First-principles data

We ran HSE06 hybrid DFT on a B vacancy next to an O atom occupying a N lattice site in cubic BN (space group F-43m, No. 216) (most stable geometry for each charge state) (remark: it may have changed its form; not checked against measurements) and found that its change in formation energy at -2% biaxial strain in the (001) plane in the most favourable orientation (charge -1, Fermi level at the valence band top) is -153 meV.
We ran HISS on a La atom occupying a Hf lattice site in monoclinic HfO2 (overall spin moment 1 μB when the defect charge is 0, 0 μB when it is -1) (remark: such values missed their lab check) and found that its relaxation energy (charge 0, from the geometry of charge -1) is 1.29 eV, its Huang Rhys factor (charge 0, from the geometry of charge -1) is 39, its effective phonon energy (charge 0, along the 0/-1 configuration coordinate) is 28 meV, its relaxation energy (charge -1, from the geometry of charge 0) is 1.73 eV, its Huang Rhys factor (charge -1, from the geometry of charge 0) is 52 and its effective phonon energy (charge -1, along the 0/-1 configuration coordinate) is 29 meV.
When the Mo(NH3)F3(ad) → Mo(NH2)(HF)F2(ad) step on the Mo/N termination of β-Mo2N(001) is calculated with rev-vdW-DF2 (remark: this method puts whole depositions too far uphill), the reaction energy (each species adsorbed separately) is 0.92 eV.
When a surface Al atom (bonded to 3 O and F, and to C of the adsorbate; 1.4 Å below the adsorbate-free surface's top heavy atom) beside reacted GaMe3 (split into C2H6Ga (on F) and CH3 (on Al)) on amorphous Al2O3 surface with F at an areal density of 7.2 atoms/nm² (θ = 0.90 nm⁻²) is calculated with r2SCAN ΔSCF on r2SCAN+rVV10 geometries (remark: its lab check passed, but had no case like this; one small patch, and a learned potential made the glass; the surface is metastable, as it has a lower form; other products may be lower), the core-level Al 2p3/2 binding-energy shift (relative to the substrate's own line) is -0.18 eV, the initial-state part of the Al 2p3/2 shift (relative to the substrate's own line) is -0.20 eV and the final-state (screening) part of the Al 2p3/2 shift (relative to the substrate's own line) is 0.02 eV.
We ran HSE06//r2SCAN+rVV10 on the removal of one surface atom as SiH(g) on Si(111) slab with H surface coverage of 5.2 atoms per square nanometre, built from the bare (2×2) surface with adatoms and rest atoms (1.53 nm² surface cell) (remark: not checked against measurements; a rebuilt layer, which a real surface needn't reach; an upper bound) and found that its removal energy (at the easiest site found, with any ligands taken from the surface) is 4.94 eV.
We ran RPBE ΔSCF on r2SCAN+rVV10 geometries on a C atom (bonded to 3 C and Ir) of intact adsorbed (1,3-cyclohexadiene)(methylcyclopentadienyl)iridium on Ir(111) with one fcc-bound O atom per four top-layer Ir atoms (2×2 periodicity) (θ = 0.98 nm⁻²) (remark: its lab check passed, but had no case like this) and found that its core-level C 1s binding energy (from the Fermi level, calibrated to one measured line) is 285.32 eV.
When an O atom (bonded to 1 Ga and 3 Zn; 3.79 Å from the defect) at interstitial H (charge -1; as a hydroxyl; nearest metals Zn at 2.4 Å, Zn at 2.4 Å, In at 2.6 Å, Zn at 2.7 Å and Zn at 2.7 Å) in a-In–Ga–Zn–O with cation ratio In:Ga:Zn = 1:3:6 is calculated with r2SCAN meta-GGA (remark: such values missed their lab check; a learned potential made the glass; metals trap two of the electrons, and in HSE06 such forms are almost never as stable as charge +1; the sign means little, as η is near 1), the quadrupole coupling C_Q of ¹⁷O is 2.09 MHz and the field-gradient asymmetry η is 0.93.
When the reaction OH* + H2 → H* + H2O on Cu2O(100) surface bearing 5.6 bridging OH groups per nm², representing the native oxide of copper (1.43 nm² supercell) is calculated with rev-vdW-DF2//r2SCAN+rVV10 (remark: not checked against measurements; the gaseous product is hardly bound there), the reaction energy (from the separated reactants to the adsorbed products) is 0.59 eV.
When 2-atom Ni nanocluster on adsorbate-free beta-Si3N4(0001) (lowest-energy geometry found, no chemical reaction with the support) is calculated with DFT (PBEsol) (remark: the same calculation in r2SCAN+rVV10 missed its lab check; the surface is metastable, as it has a lower form), the binding energy per atom against isolated adatoms (positive if bound) is -0.04 eV, the energy to detach one atom as an isolated adatom is -0.08 eV, the energy per atom relative to the bulk metal is 0.38 eV and the binding energy per atom against free atoms (positive if bound) is 5.08 eV.
We ran rev-vdW-DF2 on the reaction dmbd* + O* → CH3C(CH2)C(CH2)CH2* + OH* on Ru(10-15) (dmbd: 2,3-dimethylbutadiene) (remark: not checked against measurements) and found that its reaction energy (each species adsorbed separately) is 0.19 eV.
We ran PBE0-D3(BJ)//ωB97X-D3(BJ) on the gas-phase dissociative electron attachment e⁻ + AsHI → AsH⁻ + I (remark: not checked against measurements) and found that its thermochemical threshold energy at 0 K is 1.14 eV.
We ran DFT (PBEsol) on a 5-atom Co cluster on monolayer 1T-HfS2 (unreacted with the surface) (remark: the same calculation in r2SCAN+rVV10 missed its lab check; rests on an intact structure that is metastable against reacting with the surface; the flat form isn't level) and found that its energy of the heaped or upright form less the flat-lying form is 1.73 eV.
We ran ωB97M-V//ωB97X-D3(BJ) on gaseous BCl3(PMe3) (name: trichloro(trimethylphosphine)boron) (remark: not checked against measurements; the ion is at best metastable) and found that its anion vertical detachment energy (the anion is in loosely held pieces) is 1.81 eV.
We ran DFT (PBEsol) on the band of the antisymmetric C-H stretch of CH3 bonded to Si (6 modes per cell) at the reacting site after the step O-H* + SiMe3Cl → O-SiMe3* + HCl on SiO2 (amorphous, surface OH: 4.1 nm⁻²) (cell area 1.5 nm²) (remark: not checked against measurements; one small patch, and a learned potential made the glass; the product may have lower forms) and found that its infrared intensity (per cell, field normal to the surface) is 5.0 km/mol.
When trigonal Al3Ni2 (01-11) (space group P-3m1, No. 164) (outer planes as cut: Al/Ni/Al/Ni at depths of 0.0/0.4/0.9/1.4 Å, axes: 4.0 × 4.0 × 4.9 Å) is calculated with r2SCAN+rVV10//rev-vdW-DF2 (remark: not checked against measurements), the work function is 4.5 eV.
When the decomposition of adsorbed cyclo[CH2CH2CH2CHCH] to adsorbed cyclo[CH2CH2CHCHCH] and adsorbed H on Si-terminated RhSi(011) (MnP structure type, cell axes b < a < c) is calculated with harmonic transition-state theory on rev-vdW-DF2 (remark: this method missed its lab check on barriers), the log10 of the forward rate constant in s⁻¹ (200 °C) is 7.7, the log10 of the forward rate constant in s⁻¹ (300 °C) is 8.7, the log10 of the forward rate constant in s⁻¹ (400 °C) is 9.5, the log10 of the backward rate constant in s⁻¹ (300 °C, per site at unit coverages) is 8.0 and the log10 of the reaction probability per collision from the gas (300 °C) is -0.6.
When orthorhombic PdScSi (space group Pnma, No. 62) (r2SCAN cell and atomic positions, with c > a > b) is calculated with r2SCAN + Boltzmann transport with a constant mean free path (remark: this method missed its lab check; so anisotropic that a polycrystal's value can lie far from the mean), the ordinary weak-field Hall coefficient at 295 K (negative if electron-like) (field along a) is 2.96 ×10⁻¹⁰ m³/C, the ordinary weak-field Hall coefficient at 295 K (negative if electron-like) (field along b) is 0.830 ×10⁻¹⁰ m³/C, the ordinary weak-field Hall coefficient at 295 K (negative if electron-like) (field along c) is 3.16 ×10⁻¹⁰ m³/C and the ordinary weak-field Hall coefficient at 295 K (negative if electron-like) (averaged over directions) is 2.32 ×10⁻¹⁰ m³/C.
We ran PBEsol on r2SCAN+rVV10 geometries on RP Sr4Ti3O10 ((001) film at +1% biaxial strain, space group Fmm2, the ideal Ruddlesden-Popper cell's axes a ≤ b) (remark: not checked against measurements) and found that its mean Born effective charge of Sr along a is 2.47 e, its mean Born effective charge of Sr along b is 2.47 e, its mean Born effective charge of Sr along c is 2.67 e, its mean Born effective charge of Ti along a is 6.90 e, its mean Born effective charge of Ti along b is 6.90 e and its mean Born effective charge of Ti along c is 6.28 e.
When the reaction SiH2(NEt2)2 → C8H21N2Si* + H* (by C-H scission; SiH2(NEt2)2 = bis(diethylamino)silane) at a full inhibitor layer of aniline (bound by aniline → C6H6N* + ½ H2; 2.6 per nm²) on bare Mo(110) slab (1.54 nm² supercell) is calculated with r2SCAN+rVV10 (remark: not checked against measurements), the transition-state energy (relative to the separated reactants) is 1.90 eV, the activation barrier (from the adsorbed state) is 2.68 eV, the shift of the transition-state energy by the inhibitor (inhibited less uninhibited surface, each at its best site) is 4.85 eV and the reaction energy (from the separated reactants to the adsorbed products) is 1.60 eV.
We ran r2SCAN+rVV10 on a surface W atom (bonded to H and 10 W; level with the adsorbate-free surface's top heavy atom; one of 2 alike) beside reacted HBr (split into Br (on W) and H (on W)) on bare W(110) (coverage 0.88 per nm²) (remark: other products may be lower) and found that its bond length W-H is 1.90 Å, its shortest bond length W-W is 2.69 Å and its longest bond length W-W is 3.17 Å.
When one Ne atom in a-Si:H with 10 at.% H (H12Si108 model) is calculated with r2SCAN on r2SCAN+rVV10 geometries (remark: not checked against measurements; a learned potential made the glass), the solution energy at the lowest site (from the free gas, negative if bound, median over 5 cells) is 0.04 eV.
When layered hexagonal (held flat) GaN with Mg on 8.33% of the cation sites and Ti on 8.33% of the cation sites (stress-free, one quasi-random Ga40Mg4Ti4N48 cell) is calculated with r2SCAN meta-GGA (remark: not checked against measurements), the energy relative to the wurtzite phase is 359.5 meV per formula unit.
When interstitial As in orthorhombic N5Ta3 (space group Cmcm, No. 63) is calculated with DD-RSH-CAM (remark: a lower state may be missing; this method missed its lab check), the transition level above valence band (+3/+1) is 1.81 eV and the transition level below conduction band (+3/+1) is 0.49 eV.
When gaseous SiF3(hfac) (name: trifluoro(hexafluoroacetylacetonato)silane) is calculated with ωB97X-D3(BJ), the Hirshfeld charge on the Si atom is 0.63 e, the least positive Hirshfeld charge on one lone F on the central Si is -0.19 e, the most positive Hirshfeld charge on one lone F on the central Si is -0.18 e and the Hirshfeld charge on the hexafluoroacetylacetonato ligand is -0.08 e.
When a substitutional Re atom in cubic Cu (space group Fm-3m, No. 225) is calculated with r2SCAN meta-GGA (remark: the same calculation in PBEsol missed its lab check), the relaxation volume is 4.5 Å³, the slope of the formation energy with tensile biaxial strain in the (111) plane is -59 meV/% and the slope of the formation energy with tensile strain under uniaxial stress along [100] is -8 meV/%.
We ran LAK on r2SCAN geometries on a Ga atom (bonded to 6 O at 1.88 to 2.07 Å) in a-In-Ga-O (cation ratio In:Ga = 1:5) (pristine, quenched model 1) (remark: such values missed their lab check; a learned potential made the glass) and found that its quadrupole coupling C_Q of ⁷¹Ga is -9.8 MHz.
We ran DFT (PBEsol) on wurtzite ZnO with Mg on 16.7% of the cation sites ((0001) film at +3% biaxial strain, one quasi-random Zn40Mg8O48 cell) (remark: not checked against measurements) and found that its electromechanical coupling kt² is 20.9 %.
When an Al atom occupying a Si lattice site in cubic CoSi2 (space group Fm-3m, No. 225) (chemical potentials bounded by the elemental phases or spontaneous vacancy formation, competing compounds not considered) is calculated with optB86b-vdW on r2SCAN geometries (remark: not checked against measurements), the solution energy (Co-rich, Al from bulk Al) is -0.57 eV and the solution energy (Si-rich, Al from bulk Al) is 0.10 eV.
When polar orthorhombic (Pca21) HfO2 with Gd on 12.5% of the cation sites and compensating vacancies on 3.12% of the O sites ((001) film at 0% biaxial strain, one quasi-random Hf28Gd4O62 cell, single domain, axis 1 the long one and 3 along the polarization as counted from fluorite) is calculated with r2SCAN meta-GGA (remark: not checked against measurements), the piezoelectric constant e33 is -0.85 C/m², the piezoelectric constant e31 is -0.87 C/m², the piezoelectric constant e32 is -1.11 C/m², the piezoelectric constant e15 is 0.00 C/m² and the piezoelectric constant e24 is 0.60 C/m².
When N on C's site next to O on C's site in 4H-SiC (space group P63mc) (4H polytype, charge 0, spin 1/2, on the hexagonal site of C and the quasi-cubic site of C, about Cs symmetry, nucleus: C with 4 Si at 1.89 to 1.91 Å, 3.4 Å from the atom with the most spin) is calculated with DD-PBE0 on HSE06 geometries (remark: this charge is never the stable one), the isotropic ¹³C hyperfine coupling a is 13.4 MHz, the axial ¹³C hyperfine coupling b (A∥ = a + 2b) is 0.35 MHz and the net spin on the atom (in its Voronoi cell) is 0.003 electrons.
When a surface Ru atom (bonded to 5 O; 1.4 Å below the surface's top heavy atom; one of 6 alike) of clean RuO2(110) slab is calculated with RPBE ΔSCF on r2SCAN+rVV10 geometries (remark: its calibration, in a metal, may not carry over), the core-level Ru 3d5/2 binding energy (from the Fermi level, calibrated to one measured line) is 280.48 eV.
We ran PBEsol (partly with r2SCAN force constants) + T-matrix and Boltzmann transport on W on Al's site in zinc-blende AlP (space group F-43m) (charge +1, 2 unpaired electrons, no free-carrier scattering, 1e20 defects/cm³) (remark: the same calculation in r2SCAN missed its lab check on dopants that give free carriers; leaves out scattering by the defect's spin or reorientation) and found that its mean phonon-defect scattering rate from the mass change alone (1 THz) is 2.3 ns⁻¹, its mean phonon-defect scattering rate from the mass change alone (1.5 THz) is 31 ns⁻¹, its mean phonon-defect scattering rate from the mass change alone (2 THz) is 450 ns⁻¹, its mean phonon-defect scattering rate from the mass change alone (3 THz) is 69 ns⁻¹, its mean phonon-defect scattering rate from the mass change alone (4 THz) is 48 ns⁻¹ and its mean phonon-defect scattering rate from the mass change alone (6 THz) is 46 ns⁻¹.